Simulation summary

[HSE] monoclinic zirconium oxide in No. 14, Ir replacing Zr, charge +2, spin 3/2, about C1 symmetry, nucleus: O with 1 Ir at 1.87 Å and 2 Zr at 2.34 to 2.40 Å, 1.87 Å from the atom with the most spin: atomic p spin population ρ_p (PAW sphere) = 0.322 electrons
[HSE] cubic yttrium(III) oxide in No. 206, Sc replacing Y, charge +1, spin 1/2, on the Y site with 6 O at a mean 2.28 Å, about C1 symmetry, nucleus: O with 1 Sc at 2.29 Å and 3 Y at 2.34 to 2.64 Å, with the most spin: atomic p spin population ρ_p (PAW sphere) = 0.629 electrons
[HSE] wurtzite ZnO in P63mc, Ir on Zn's site, charge +2, spin 1/2, about Cs symmetry, nucleus: O with 1 Ir at 1.92 Å and 3 Zn at 2.03 to 2.11 Å, 1.92 Å from the atom with the most spin (remark: sensitive to the k-mesh): atomic p spin population ρ_p (PAW sphere) = 0.064 electrons
[HSE] monoclinic hafnium dioxide, defect pair of N replacing O and Y replacing Hf, charge -1, spin 1/2, on the O site with 4 Hf at a mean 2.20 Å, about C1 symmetry, nucleus: O with 3 Hf at 2.13 to 2.19 Å and 1 Y at 2.24 Å, 2.73 Å from the atom with the most spin (remark: this charge is never the stable one): atomic p spin population ρ_p (PAW sphere) = 0.018 electrons
[HSE] rocksalt magnesia, defect pair of N replacing O and a Mg vacancy, charge 0, spin 1/2, about Cs symmetry, nucleus: O with 5 Mg at 1.99 to 2.06 Å, 2.99 Å from the atom with the most spin (remark: this charge is never the stable one): atomic p spin population ρ_p (PAW sphere) = 0.018 electrons
[HSE] alpha-Al2O3 in R-3c, F on O's site next to N on O's site, charge -1, spin 1/2, about C1 symmetry, nucleus: O with 4 Al at 1.83 to 1.95 Å, 1.88 Å from the atom with the most spin (remark: this charge is never the stable one): atomic p spin population ρ_p (PAW sphere) = 0.024 electrons
[HSE] β-gallia, defect pair of Li replacing Ga and Ti replacing Ga, charge +2, spin 3/2, on the Ga site with 4 O at a mean 1.84 Å and the Ga site with 6 O at a mean 2.00 Å, about Cs symmetry, nucleus: O with 3 Ga at 1.86 to 1.99 Å, 4.9 Å from the atom with the most spin, mean of 2 alike (remark: the ground state is unsure): atomic p spin population ρ_p (PAW sphere) = 0.129 electrons
[HSE] wurtzite GaN in P63mc, Pd on Ga's site, charge +1, spin 1, about C3v symmetry, nucleus: N with 1 Pd at 1.97 Å and 3 Ga at 2.00 Å, 1.97 Å from the atom with the most spin: atomic p spin population ρ_p (PAW sphere) = -0.002 electrons
[HSE] zircon-type hafnium orthosilicate, defect pair of Y replacing Hf and H in an interstitial position, charge +1, spin 1/2, about C1 symmetry, nucleus: O with 1 Si at 1.66 Å and 2 Hf at 2.20 to 2.26 Å, 2.43 Å from the atom with the most spin: atomic p spin population ρ_p (PAW sphere) = 0.252 electrons
[HSE] anatase (titania), Bi replacing Ti, charge 0, spin 1/2, about D2d symmetry, nucleus: O with 2 Ti at 1.89 to 1.96 Å and 1 Bi at 2.11 Å, 2.11 Å from the atom with the most spin, mean of 4 alike (remark: this charge is never the stable one): atomic p spin population ρ_p (PAW sphere) = 0.067 electrons
[HSE] rutile stannic oxide in No. 136, Os replacing Sn, charge +3, spin 1/2, about D2h symmetry, nucleus: O with 3 Sn at 2.04 to 2.12 Å, 3.76 Å from the atom with the most spin, mean of 4 alike: atomic p spin population ρ_p (PAW sphere) = 0.016 electrons
[HSE] InGaZnO4 in P2/m, Li on Zn's site next to Mg on Zn's site, Ga and Zn ordered in rows, charge 0, spin 1/2, about C1 symmetry, nucleus: O with 1 Ga at 1.91 Å, 1 Li at 2.03 Å and 1 Zn at 2.03 Å, with the most spin: atomic p spin population ρ_p (PAW sphere) = 0.678 electrons
[HSE] α-quartz SiO2 in P3221, Cd on Si's site, charge -1, spin 1/2, about C1 symmetry, nucleus: O with 1 Si at 1.66 Å and 1 Cd at 2.40 Å, with the most spin: atomic p spin population ρ_p (PAW sphere) = 0.706 electrons
[HSE] 2H-aluminium nitride, defect pair of Mg replacing Al and Sc replacing Al, charge 0, spin 1/2, about Cs symmetry, nucleus: N with 2 Al at 1.84 Å, 1 Mg at 1.99 Å and 1 Sc at 2.05 Å, 3.22 Å from the atom with the most spin: atomic p spin population ρ_p (PAW sphere) = 0.055 electrons
[HSE] ordered Hf0.5Zr0.5O2 in No. 7, defect pair of Sr replacing Hf and Ta replacing Hf, polar orthorhombic phase, Hf and Zr in alternate (001) planes, charge 0, spin 1/2, about C1 symmetry, nucleus: O with 1 Hf at 2.08 Å, 1 O at 2.08 Å, 1 Zr at 2.10 Å and 1 Sr at 2.33 Å, with the most spin (remark: this charge is never the stable one): atomic p spin population ρ_p (PAW sphere) = 0.511 electrons
[HSE] h-BN in P63/mmc, Al on B's site next to O on N's site, at the measured lattice, charge 0, spin 1/2, about Cs symmetry, nucleus: N with 3 B at 1.45 to 1.51 Å and 1 Al at 2.26 Å, 1.51 Å from the atom with the most spin: atomic p spin population ρ_p (PAW sphere) = 0.050 electrons